{"compound": "first transition state in the aqueous oxidation of the Ge-Si bond of Ge(SiH3)2(OH)-SiH3 (a cluster model of SiGe) by H2O2", "system": "3 further explicit waters, etchant at 1 mol/L, multistep oxidation; at this point: Si-O forms and 2 H transfers", "method": "B3LYP-D4/C-PCM", "Ge–Si distance to the leaving group [Å]": 2.406, "imag. freq. (abs. value) [cm^-1]": 650}
{"compound": "second intermediate in the aqueous oxidation of the Ge-Si bond of GeH(SiH3)F-SiH3 (a cluster model of SiGe) by HO2⁻", "system": "3 further explicit waters, etchant at 1 mol/L, multistep oxidation; at this point: with the bond whole", "method": "B3LYP-D4/C-PCM", "Ge–Si distance to the leaving group [Å]": 2.382}
{"compound": "the first intermediate in the aqueous cleavage of the Ge-Si bond of GeH(GeH3)(SiH3)-SiH3 (a cluster model of SiGe) by F⁻", "system": "3 further explicit waters, etchant at 1 mol/L, direct path with no adduct; at this point: with the bond broken and a new group on the center", "method": "B3LYP-D4/C-PCM", "Ge–Si distance to the leaving group [Å]": 3.515, "length of the new Ge-F bond [Å]": 1.883, "∠(new ligand–central atom–leaving group) [°]": 162}
{"compound": "first transition state in the aqueous cleavage of the Ge-Si bond of Ge(SiH3)(OH)2-SiH3 (a cluster model of SiGe) by HF2⁻ with NH4⁺", "system": "3 further explicit waters, etchant at 1 mol/L, its parts already together, associative path; at this point: Ge-F forms", "method": "B3LYP-D4/C-PCM", "Ge–Si distance to the leaving group [Å]": 2.405, "imag. freq. (abs. value) [cm^-1]": 51, "forming Ge–F bond distance [Å]": 2.773, "bond angle between the attacking and departing groups [°]": 89}
{"compound": "first transition state in the aqueous oxidation of the Ge-Si bond of Ge(SiH3)(OH)2-SiH3 (a cluster model of SiGe) by H2O2 with HCl", "system": "3 further explicit waters, etchant at 1 mol/L, its parts already together, multistep oxidation; at this point: Si-O forms, Ge-Si breaks and 2 H transfers", "method": "B3LYP-D4/C-PCM", "Ge–Si distance to the leaving group [Å]": 2.542, "imag. freq. (abs. value) [cm^-1]": 180}
{"compound": "the second transition state in the aqueous oxidation of the Ge-Si bond of GeH(SiH3)F-SiH3 (a cluster model of SiGe) by peracetic acid", "system": "3 further explicit waters, etchant at 1 mol/L, multistep oxidation; at this point: Ge-O forms, Ge-Si breaks, O-O breaks and H transfer", "method": "B3LYP-D4/C-PCM", "Ge–Si distance to the leaving group [Å]": 2.469, "imag. freq. (abs. value) [cm^-1]": 439, "forming Ge–O bond distance [Å]": 2.709, "bond angle between the attacking and departing groups [°]": 40}
{"compound": "3rd TS of Ge-Si scission in SiGe wet etching (etchant HF, water solvent, cluster model Ge(OH)3-SiH3)", "system": "3 further explicit waters, etchant at 1 mol/L, associative path; at this point: 2 H transfers", "method": "B3LYP-D4/C-PCM", "Ge–Si distance to the leaving group [Å]": 4.492, "imag. freq. (abs. value) [cm^-1]": 1044}
{"compound": "second intermediate in the aqueous oxidation of the Ge-Si bond of Ge(OSiH3)3-SiH3 (a cluster model of SiGe under its native oxide) by HO2⁻", "system": "3 further explicit waters, etchant at 1 mol/L, multistep oxidation; at this point: with the bond whole", "method": "B3LYP-D4/C-PCM", "Ge–Si distance to the leaving group [Å]": 2.471}
{"compound": "gaseous Ge(SiH3)2⁻", "system": "doublet, anion of: bis(silyl)germanium", "method": "ωB97X-D3(BJ)", "centre-to-ligand Ge–Si distance [Å]": 2.392, "Si–Ge–Si angle [°]": 87}
{"compound": "first transition state in the aqueous oxidation of the Ge-Si bond of GeHF2-SiH3 (a cluster model of SiGe) by peracetic acid", "system": "3 further explicit waters, etchant at 1 mol/L, multistep oxidation; at this point: Si-O forms and H transfer", "method": "B3LYP-D4/C-PCM", "Ge–Si distance to the leaving group [Å]": 2.409, "imag. freq. (abs. value) [cm^-1]": 107}
{"compound": "third transition state in the aqueous cleavage of the Ge-Si bond of Ge(SiH3)(OH)2-SiH3 (a cluster model of SiGe) by HF2⁻ with NH4⁺", "system": "3 further explicit waters, etchant at 1 mol/L, its parts already together, associative path; at this point: H transfer", "method": "B3LYP-D4/C-PCM", "Ge–Si distance to the leaving group [Å]": 4.106, "imag. freq. (abs. value) [cm^-1]": 897}
{"compound": "the first transition state in the aqueous cleavage of the Ge-Si bond of Ge(SiH3)(OH)2-SiH3 (a cluster model of SiGe) by HF2⁻", "system": "3 further explicit waters, etchant at 1 mol/L, associative path; at this point: Ge-F forms", "method": "B3LYP-D4/C-PCM", "Ge–Si distance to the leaving group [Å]": 2.405, "imag. freq. (abs. value) [cm^-1]": 57, "forming Ge–F bond distance [Å]": 2.934, "bond angle between the attacking and departing groups [°]": 76}
{"compound": "second transition state in the aqueous oxidation of the Ge-Si bond of Ge(SiH3)(OH)2-SiH3 (a cluster model of SiGe) by H2O2 with NH3", "system": "3 further explicit waters, etchant at 1 mol/L, its parts already together, multistep oxidation; at this point: Ge-Si breaks", "method": "B3LYP-D4/C-PCM", "Ge–Si distance to the leaving group [Å]": 2.890, "imag. freq. (abs. value) [cm^-1]": 34}
{"compound": "the first transition state in the aqueous oxidation of the Ge-Si bond of GeH3-SiH3 (a cluster model of SiGe) by H2O2", "system": "3 further explicit waters, etchant at 1 mol/L, multistep oxidation; at this point: Si-O forms and 2 H transfers", "method": "B3LYP-D4/C-PCM", "Ge–Si distance to the leaving group [Å]": 2.407, "imag. freq. (abs. value) [cm^-1]": 398}
{"compound": "the first intermediate in the aqueous cleavage of the Ge-Si bond of Ge(SiH3)(OH)2-SiH3 (a cluster model of SiGe) by F⁻", "system": "4 further explicit waters, etchant at 1 mol/L, associative path; at this point: adduct", "method": "B3LYP-D4/C-PCM", "Ge–Si distance to the leaving group [Å]": 2.391, "length of the new Ge-F bond [Å]": 2.159, "∠(new ligand–central atom–leaving group) [°]": 82}
{"compound": "second intermediate in the aqueous oxidation of the Ge-Si bond of Ge(SiH3)(OH)2-SiH3 (a cluster model of SiGe) by H2O2", "system": "2 further explicit waters, etchant at 1 mol/L, multistep oxidation; at this point: with the bond whole", "method": "B3LYP-D4/C-PCM", "Ge–Si distance to the leaving group [Å]": 2.774}
{"compound": "the first intermediate in the aqueous oxidation of the Ge-Si bond of Ge(GeH3)(SiH3)(OH)-SiH3 (a cluster model of SiGe) by HO2⁻", "system": "3 further explicit waters, etchant at 1 mol/L, multistep oxidation; at this point: with the bond whole", "method": "B3LYP-D4/C-PCM", "Ge–Si distance to the leaving group [Å]": 2.412}
{"compound": "the third transition state in the aqueous oxidation of the Ge-Si bond of Ge(OH)2F-SiH3 (a cluster model of SiGe) by H2O2", "system": "3 further explicit waters, etchant at 1 mol/L, multistep oxidation; at this point: H transfer", "method": "B3LYP-D4/C-PCM", "Ge–Si distance to the leaving group [Å]": 4.525, "imag. freq. (abs. value) [cm^-1]": 604}
{"compound": "the intermediate in the aqueous cleavage of the Ge-Si bond of Ge(OSiH3)2(SiH3)-SiH3 (a cluster model of SiGe under its native oxide) by water", "system": "3 further explicit waters, in pure water, direct path with no adduct; at this point: with the bond broken and a new group on the center", "method": "B3LYP-D4/C-PCM", "Ge–Si distance to the leaving group [Å]": 4.258}
{"compound": "second transition state in the aqueous oxidation of the Ge-Si bond of GeH3-SiH3 (a cluster model of SiGe) by H2O2", "system": "3 further explicit waters, etchant at 1 mol/L, multistep oxidation; at this point: Ge-O forms, Ge-Si breaks, O-O breaks and H transfer", "method": "B3LYP-D4/C-PCM", "Ge–Si distance to the leaving group [Å]": 2.505, "imag. freq. (abs. value) [cm^-1]": 534, "forming Ge–O bond distance [Å]": 2.630, "bond angle between the attacking and departing groups [°]": 41}
{"compound": "first intermediate in the aqueous cleavage of the Ge-Si bond of GeF3-SiH3 (a cluster model of SiGe) by F⁻", "system": "3 further explicit waters, etchant at 1 mol/L, associative path; at this point: adduct", "method": "B3LYP-D4/C-PCM", "Ge–Si distance to the leaving group [Å]": 2.393}
{"compound": "third transition state in the aqueous cleavage of the Ge-Si bond of GeH(SiH3)F-SiH3 (a cluster model of SiGe) by water", "system": "3 further explicit waters, in pure water, associative path; at this point: 2 H transfers", "method": "B3LYP-D4/C-PCM", "Ge–Si distance to the leaving group [Å]": 4.125, "imag. freq. (abs. value) [cm^-1]": 1054}
{"compound": "third transition state in the aqueous oxidation of the Ge-Si bond of Ge(SiH3)3-SiH3 (a cluster model of SiGe) by HO2⁻", "system": "3 further explicit waters, etchant at 1 mol/L, multistep oxidation; at this point: Ge-O forms and O-O breaks", "method": "B3LYP-D4/C-PCM", "Ge–Si distance to the leaving group [Å]": 5.138, "imag. freq. (abs. value) [cm^-1]": 387, "forming Ge–O bond distance [Å]": 2.817, "bond angle between the attacking and departing groups [°]": 17}
{"compound": "aqueous GeH-Si at a corner of a ten-atom cage cut from silicon and capped with H, as on a (111) face, with Si elsewhere", "system": "reactant state, dash marks the bond to be attacked", "method": "B3LYP-D4/C-PCM", "Ge–Si distance to the leaving group [Å]": 2.395}
{"compound": "first intermediate in the aqueous oxidation of the Ge-Si bond of GeH(SiH3)F-SiH3 (a cluster model of SiGe) by H2O2", "system": "3 further explicit waters, etchant at 1 mol/L, multistep oxidation; at this point: with the bond whole", "method": "B3LYP-D4/C-PCM", "Ge–Si distance to the leaving group [Å]": 2.670}
{"compound": "transition state 1 of the GeH(SiH3)(OH)-SiH3 + OH⁻ reaction in water (Ge–Si scission, cluster model of SiGe)", "system": "3 further explicit waters, etchant at 1 mol/L, associative path; at this point: Ge-O forms and H transfer", "method": "B3LYP-D4/C-PCM", "Ge–Si distance to the leaving group [Å]": 2.390, "imag. freq. (abs. value) [cm^-1]": 824, "forming Ge–O bond distance [Å]": 2.490, "bond angle between the attacking and departing groups [°]": 81}
{"compound": "first intermediate in the aqueous oxidation of the Ge-Si bond of GeHF2-SiH3 (a cluster model of SiGe) by H2O2", "system": "3 further explicit waters, etchant at 1 mol/L, multistep oxidation; at this point: with the bond whole", "method": "B3LYP-D4/C-PCM", "Ge–Si distance to the leaving group [Å]": 2.740}
{"compound": "transition state in the aqueous cleavage of the Ge-Si bond of GeH2(SiH3)-SiH3 (a cluster model of SiGe) by H2F3⁻", "system": "3 further explicit waters, etchant at 1 mol/L, direct path with no adduct; at this point: Ge-F forms, Ge-Si breaks and 2 H transfers", "method": "B3LYP-D4/C-PCM", "Ge–Si distance to the leaving group [Å]": 3.301, "imag. freq. (abs. value) [cm^-1]": 938, "forming Ge–F bond distance [Å]": 1.867, "bond angle between the attacking and departing groups [°]": 176}
{"compound": "the intermediate in the aqueous cleavage of the Ge-Si bond of GeF3-SiH3 (a cluster model of SiGe) by OH⁻", "system": "3 further explicit waters, etchant at 1 mol/L, associative path; at this point: adduct", "method": "B3LYP-D4/C-PCM", "Ge–Si distance to the leaving group [Å]": 2.390, "length of the new Ge-O bond [Å]": 1.813, "∠(new ligand–central atom–leaving group) [°]": 128}
{"compound": "the third transition state in the aqueous cleavage of the Ge-Si bond of Ge(SiH3)(OH)2-SiH3 (a cluster model of SiGe) by NH2O⁻", "system": "3 further explicit waters, etchant at 1 mol/L, associative path; at this point: H transfer", "method": "B3LYP-D4/C-PCM", "Ge–Si distance to the leaving group [Å]": 4.096, "imag. freq. (abs. value) [cm^-1]": 1106}
{"compound": "first transition state in the aqueous oxidation of the Ge-Si bond of Ge(SiH3)(OH)2-SiH3 (a cluster model of SiGe) by HO2⁻", "system": "2 further explicit waters, etchant at 1 mol/L, multistep oxidation; at this point: Ge-O forms", "method": "B3LYP-D4/C-PCM", "Ge–Si distance to the leaving group [Å]": 2.406, "imag. freq. (abs. value) [cm^-1]": 46, "forming Ge–O bond distance [Å]": 2.756, "bond angle between the attacking and departing groups [°]": 77}
{"compound": "the second intermediate in the aqueous oxidation of the Ge-Si bond of Ge(OH)3-SiH3 (a cluster model of SiGe) by HO2⁻", "system": "3 further explicit waters, etchant at 1 mol/L, multistep oxidation; at this point: with the bond broken and nothing in its place", "method": "B3LYP-D4/C-PCM", "Ge–Si distance to the leaving group [Å]": 5.909}